Calculated properties

Compound  Case  Theory  Remark  Result
gas-phase reaction InMe2Cl + HF → InMeFCl + CH4  -  ωB97M(2)//PBE0-D3(BJ)  not checked against measurements; the barrier from the reactants' complex may be much higher  ΔH^‡ at 298 K for one step, referenced to isolated reactants 30.8 kJ/mol
substitutional Ru on Al sites at the RuAl(110)/TiN(111) interface (Ti-terminated TiN)  TiN strained 1.7% and -1.2% to fit a 13:21 surface-cell match at 11.3°, antisite density one per 1.64 nm²  DFT-r2SCAN  this method missed its lab check; an idealized interface, with no sites tried inside the TiN; the conductor would break within itself first  Rice–Wang cohesion change ΔW$_{sep}$ per antisite atom on the TiN fracture surface (negative means embrittling, positive means strengthening) 1.84 eV; ΔW$_{sep}$, antisite on the TiN fracture surface, per unit area 0.18 J m⁻²
bare NiSi(010), in the setting Pnma, whose b is the shortest axis  C atom (bonded to H and 2 C, and to Si of the surface) of intact adsorbed thiophene, coverage 0.89 per nm²  PBEsol ΔSCF on r2SCAN+rVV10 geometries  not checked against measurements; the thin slab distorts; the surface is metastable, as it has a lower form  core-level C 1s binding-energy shift (relative to C bonded to H and 2 C in gaseous thiophene, after adding the adsorbate-free surface's work function) -1.22 eV
180° domain wall parallel to (10-10) in Ga$_{0.500}$Sc$_{0.500}$N (wurtzite, P6_3mc)  inversion boundary IDB* with zigzag structure, one sample of random alloy disorder on 216 sites  r2SCAN+rVV10  not checked against measurements  domain wall formation energy per unit area 178 mJ/m²; mean ΔE$_{DW}$,mig (flat wall, single step) 164 mJ/m²
Nb-substituted InGaZnO$_{4}$ (R3m, 11.1% of the In sublattice, 1.4×10²¹ cm⁻³)  crystalline, separate Ga and Zn layers, periodic dopants (q = 0, site sym. m), undoped r2SCAN cell, w/o SOC  TASK on r2SCAN geometries  not checked against measurements; another form is close in energy, and other methods may prefer it; dopant states pin the Fermi level, so the carrier count is an estimate  supercell magnetic moment per dopant atom 1.19 Bohr magnetons; local spin moment m_Nb 0.96 Bohr magnetons; magnetic moment on the neighbours of Nb -0.09 Bohr magnetons
[Hf(H$_{3}$SiO$_{4}$)(OH)(H$_{2}$O)$_{5}$]2+ (solvent: water)  distorted pentagonal bipyramidal, singlet, ligand bound by 1 O, protonated at O ×3; ligand, in any protonation state: silicate  B3LYP-D4/C-PCM with no outer waters  -  r(Hf–O_lig) 2.015 angstrom; Hf–OH bond length 1.972 angstrom; shortest Hf–O(water) distance 2.220 angstrom; maximum Hf–O distance to coordinated water 2.313 angstrom
θ-Al$_{2}$O$_{3}$  N$_\text{O}$, charge 0, spin 1/2, on the O site with 3 Al at a mean 1.79 Å, about Cs symmetry, nucleus: Al with 5 O at 1.88 to 2.02 Å and 1 N at 1.91 Å, 1.91 Å from the atom with the most spin  DFT-HSE06  the isotropic part lacks core polarization  ²⁷Al isotropic hyperfine coupling constant -29.2 MHz; ²⁷Al dipolar hyperfine coupling b (A$_{∥}$ = a$_{iso}$ + 2b) 0.79 MHz
an O vacancy holding one H in amorphous In-Ga-Zn oxide (In:Ga:Zn = 1:1:2)  mean over 4 sites with 2 In + 2 Zn around the site  DFT-HSE06  a learned potential made the glass; not checked against measurements; leaves out levels buried in the valence band; some of its traps are shallow in r2SCAN, and may ionise in a larger cell  occupied defect-state KS energy minus CBM energy, charge -1 -0.93 eV
CH$_{2}$CH* dissociation to C$_{2}$H$_{2}$* + H* at the (211) surface of rhodium  -  harmonic transition-state theory on optB88-vdW//rev-vdW-DF2  the same calculation in rev-vdW-DF2 missed its lab check on barriers  log10 k$_{fwd}$ (s⁻¹) at 200 °C 8.6; log10 k$_{fwd}$ (s⁻¹) at 300 °C 9.3; log10 k$_{fwd}$ (s⁻¹) at 400 °C 9.8; log10(k$_{rev}$/s⁻¹) at 300 °C, per site at unit coverages 5.3
zinc-blende Si$_{0.5}$Ge$_{0.5}$  vanadium at an interstitial site, ordered alloy, total magnetic moment 4 μB for q = +1 and 3 μB for q = 0, metastable configuration for q = 0  DFT-HSE06  a lower electronic state was found; one charge would lose its carrier to a band; such values missed their lab check  reorganisation energy λ for q = +1, starting at the q = 0 equilibrium geometry 0.03 eV; Huang–Rhys factor in charge state +1, starting from the geometry of charge state 0 1.5; 1D effective phonon energy ħΩ, charge +1, +1/0 CCD 20 meV; reorganisation energy λ for q = 0, starting at the q = +1 equilibrium geometry 0.01 eV; Huang–Rhys factor in charge state 0, starting from the geometry of charge state +1 0.90; 1D effective phonon energy ħΩ, charge 0, +1/0 CCD 16 meV
hydrogen-terminated Si(001)-2×1 surface, in-plane strain +1.5% (positive = tensile)  reaction Sn (second layer) + Si (top layer) → Sn (top layer) + Si (second layer) (direct exchange between the top two layers; the two bonded atoms swap places directly, with no adatom or vacancy to help), 2.44 nm² simulation cell  HSE06-D3(BJ)//r2SCAN+rVV10  not checked against measurements  reaction energy, E(products) − E(reactants) 0.11 eV
polar orthorhombic (Pca21) Hf$_{0.5}$Zr$_{0.5}$O$_{2}$ with La on 6.25% of the cation sites and compensating vacancies on 1.56% of the O sites  (001) layer, -2% biaxial strain, one quasi-random Hf$_{15}$Zr$_{15}$La$_{2}$O$_{63}$ structure, lowest polarization-inversion path found with no constraint on the path, 32 formula units  DFT-r2SCAN  not checked against measurements  polarization reversal barrier 30.8 meV per formula unit